Simulation summary

HSE predicts that AgAuSn4Bi6 (P1) has a density of states within about 0.4 eV of the Fermi level of 0.151 states/eV per atom and an energy of mixing from AgSn2Bi3 and AuSn2Bi3 in the Cc structure of 0.279 meV/atom. GGA-PBEsol gives Ca2FeN2 (C2/m) (remark: not the ground state) a density of states within about 0.4 eV of the Fermi level of 0.373 states/eV per atom, a spin polarisation near the Fermi level of -1.18 % and a largest spin moment on one atom of 1.448 μB. N12 predicts that CrMoRu (Imma) has a density of states within about 0.4 eV of the Fermi level of 0.837 states/eV per atom, a highest zone-centre vibration of the computed cell of 407.5 cm⁻¹ and an energy of mixing from Cr2Ru and Mo2Ru in the Fd-3m structure of 25.48 meV/atom. AM05 gives Ta8MnMo (P-1) a density of states within about 0.4 eV of the Fermi level of 0.919 states/eV per atom. HSE gives ScZrSi2As2 (P4mm) a density of states within about 0.4 eV of the Fermi level of 0.402 states/eV per atom. AM05 predicts that MnIn2 (P4/mmm) has a density of states within about 0.4 eV of the Fermi level of 0.754 states/eV per atom, a spin polarisation near the Fermi level of -28.26 % and a largest spin moment on one atom of 3.038 μB. r²SCAN predicts that HfTi5N6 (P4/mmm) has a density of states within about 0.4 eV of the Fermi level of 0.386 states/eV per atom. optB86b-vdW predicts that ScInSe2 (Cm) has a density of states within about 0.4 eV of the Fermi level of 0.149 states/eV per atom. r2SCAN+SOC predicts that MgHfAsP (P2/m) has a density of states within about 0.4 eV of the Fermi level of 0.138 states/eV per atom and an energy of mixing from MgHfAs2 and MgHfP2 in the R-3m structure of 9.718 meV/atom. GGA-PBEsol predicts that Ga4PN3 (Pm-3m) has a density of states within about 0.4 eV of the Fermi level of 0.304 states/eV per atom and a highest zone-centre vibration of the computed cell of 489.3 cm⁻¹. rev-vdW-DF2 gives germanium disulfide (Pa-3) a density of states within about 0.4 eV of the Fermi level of 0.475 states/eV per atom and an energy relative to the I-42d structure of 333.1 meV/atom. GGA-PBEsol gives Cu2Ni2AgAuIn4 (Cm) a density of states within about 0.4 eV of the Fermi level of 0.423 states/eV per atom, a shear modulus (Hill average) of 39.38 GPa, a Young's modulus (Hill average) of 105.7 GPa, a highest zone-centre vibration of the computed cell of 240.8 cm⁻¹, an energy of mixing from CuNiAgIn2 and CuNiAuIn2 in the P3m1 structure of 0.503 meV/atom and a Poisson's ratio (Hill average) of 0.342.